DFT results

Formula, Symmetry, Functional, Remark, Formation energy referenced to the R3c phases of BiAlO3 and ScAlO3 [meV atom⁻¹]
scandium bismuth aluminum oxide (ScBiAl2O6), "R3, rhombohedral", WC, doubtful: it includes the strain energy of another functional's geometry, 39.45